DFT results

Cu2O (space group Pn-3m), Na on Cu's site next to Zn on Cu's site, charge -1 / r2SCAN (remark: such values missed their lab check, which had only other elements) / average change in copper 2p binding energy from its perfect-crystal value for 2 atoms 3.5 Å from the defect center (initial-state approximation): -0.49 eV / initial-state chemical shift of the copper 2p binding energy for one atom 3.9 Å from the centre of the defect, referenced to the perfect lattice: -0.61 eV
LiF(100), reaction Li* + F* + H2O(g) → Li vacancy + Li(OH)(g) + HF(g) at a top Li atom (originally bonded to 5 F), 1.18 nm² cell / ωB97M-V//r²SCAN+rVV10 (remark: r2SCAN+rVV10 missed its lab check on which materials etch) / overall reaction energy per atom removed: 4.82 eV
amorphous 5:1:6 indium-gallium-zinc oxide, O atom (neighbours Zn at 1.94 Å (which has 3 O), Zn at 1.97 Å (4 O), Zn at 1.99 Å (3 O), Zn at 2.03 Å (4 O); 2.61 Å from the defect) at an O vacancy (charge 0; the missing O was bonded to 2 In and 2 Zn; nearest metals In at 1.7 Å, Zn at 1.7 Å, In at 2.4 Å, Zn at 2.7 Å and Zn at 3.1 Å) / r²SCAN ΔSCF (remark: not checked against measurements; a learned potential made the glass) / O 1s core-level binding energy shift relative to the O average in the defect-free film: 0.39 eV
cubic Si (space group Fd-3m, No. 227), Ir_Si at the perfect screw dislocation, Burgers vector 1/2⟨110⟩, line along ⟨110⟩, core structure: glide set, reconstructed with a double period, one defect per 15.4 Å of line / r2SCAN (remark: not checked against measurements) / +1/0 charge-state transition energy in the bulk crystal, away from the dislocation, referenced to the bulk valence band edge: 0.45 eV / 0/-1 charge-state transition energy in the bulk crystal, away from the dislocation, referenced to the bulk valence band edge: 0.76 eV
hydrogenated amorphous SiCN with 21 atomic percent hydrogen (simulated as Si<sub>46</sub>N<sub>32</sub>C<sub>26</sub>H<sub>28</sub>), reaction Si-N + HCl → Si-Cl + H-N of one molecule with one Si-N bond, reaction at the bond whose TS lies lowest of those examined / r²SCAN+rVV10 (remark: barely checked against measurements; the glass is a bond-switching model; this glass's gap and easiest reactions may be those of defects; probably about 0.2 eV too low, to judge by coupled cluster on molecules; the molecule may have easier ways to react; the attacked bond doesn't fully break) / activation energy E<sub>a</sub> from the lowest-energy pre-reaction state at the bond: 0.17 eV
fluorinated monoclinic ZrO<sub>2</sub>(-111) surface at a F coverage of 18.0 nm⁻², reaction Zr* + 4 F* + NH3(g) → Zr vacancy + ZrF3(NH2)(g) + HF(g) at a top Zr atom (originally bonded to 6 F; already out on the surface, 6.4 Å from its lattice site), rebuilt surface geometry, in-plane cell area 1.33 nm² / ωB97M-V//r²SCAN+rVV10 (remark: r2SCAN+rVV10 missed its lab check on which materials etch; the surface has many rebuilt forms, and lower ones may exist; the surface is metastable, as it has a lower form) / overall reaction energy per atom removed: 3.75 eV
α-cristobalite SiO<sub>2</sub>(101) surface with 4.9 single silanol groups per nm², band of the symmetric Si-Cl stretch of Cl bonded to Si (one mode per cell) at the reacting site after the step O-H* + Si(nPr)Cl3 → O-SiCl3* + C3H8, cell area 1.6 nm² / r²SCAN+rVV10 (remark: the product may have lower forms; less sure, as it couples to atoms that were held) / assigned motion's contribution to the vibrational band: 78 %
O vacancy with added N near the amorphous HfO<sub>2</sub>/amorphous InGa<sub>3</sub>Zn<sub>2</sub>O<sub>8</sub> interface, 1.0 Å deep in a-HfO<sub>2</sub>, measured from interface 1 / HSE06 (remark: one site in one model; the defect moves or rebonds away from this site; includes a wider rearrangement of the stack; this method missed its lab check) / (+5/+4) charge transition level above the VBM of amorphous InGa<sub>3</sub>Zn<sub>2</sub>O<sub>8</sub>: 2.11 eV / (+4/-1) charge transition level above the VBM of amorphous InGa<sub>3</sub>Zn<sub>2</sub>O<sub>8</sub>: 2.51 eV